{"formula": "amorphous InGaZnO4 (cooled at 270 K/ps)", "case": "In atom (neighbours O at 2.03, 2.11, 2.14, 2.20 and 2.22 Å; nearest metal In at 3.19 Å; 4.32 Å from the defect) at an O vacancy with one H 3.0 Å away (charge 0; as H on metal; the missing O was bonded to 1 In, 1 Ga and 1 Zn; the metals nearest to the vacant site are Zn at 1.7 Å, In at 2.1 Å, Ga at 2.5 Å, Zn at 3.2 Å and Zn at 3.5 Å)", "xc": "LAK on r2SCAN geometries", "remark": "a learned potential made the glass; this form is never the stable one in HSE06", "site-projected s spin magnetisation (PAW sphere) [electrons]": 0.002, "p-orbital spin population in the atom's PAW sphere [electrons]": 0.001, "local d spin magnetization in the PAW sphere [electrons]": 0.001}
{"formula": "amorphous oxide of Ga and Zn in the atomic ratio 5:1", "case": "O atom (neighbours Ga at 1.82 Å (which has 3 O), Zn at 1.93 Å (5 O), Ga at 2.00 Å (5 O); 3.63 Å from the defect) at an O vacancy holding one H (charge 0; as H on metal; the missing O was bonded to 3 Ga; nearest metals Ga at 1.8 Å, Ga at 1.9 Å, Ga at 2.5 Å, Ga at 3.0 Å and Zn at 3.0 Å)", "xc": "HSE06 on r2SCAN geometries", "remark": "a learned potential made the glass; this form is never the stable one in HSE06", "site-projected s spin magnetisation (PAW sphere) [electrons]": 0.004, "p-orbital spin population in the atom's PAW sphere [electrons]": 0.050}
{"formula": "amorphous In-Ga oxide (In:Ga = 3:1)", "case": "Ga atom (neighbours O at 1.85, 1.85 and 1.91 Å; nearest metal In at 3.16 Å; 1.86 Å from the defect) with the most spin in its sphere at an O vacancy with one H 2.6 Å away (charge 0; as H on metal; the missing O was bonded to 2 In and 1 Ga; the metals nearest to the vacant site are Ga at 1.9 Å, In at 2.3 Å, In at 2.3 Å, Ga at 3.0 Å and In at 3.4 Å)", "xc": "LAK on r2SCAN geometries", "remark": "a learned potential made the glass; this form is never the stable one in HSE06", "site-projected s spin magnetisation (PAW sphere) [electrons]": 0.118, "p-orbital spin population in the atom's PAW sphere [electrons]": 0.112, "local d spin magnetization in the PAW sphere [electrons]": -0.001}
{"formula": "amorphous InGaZnO_x (In/Ga/Zn molar ratio 4/2/3)", "case": "H atom (neighbours Zn at 1.64 Å (which has 3 O), In at 2.15 Å (4 O); nearest O at 2.78 and 2.79 Å) at an O vacancy holding one H (charge 0; as H on metal; the missing O was bonded to 2 In and 2 Zn; nearest metals In at 1.9 Å, Zn at 2.2 Å, In at 2.3 Å, Zn at 2.3 Å and In at 3.3 Å)", "xc": "LAK on r2SCAN geometries", "remark": "a learned potential made the glass; this form is never the stable one in HSE06", "site-projected s spin magnetisation (PAW sphere) [electrons]": 0.026}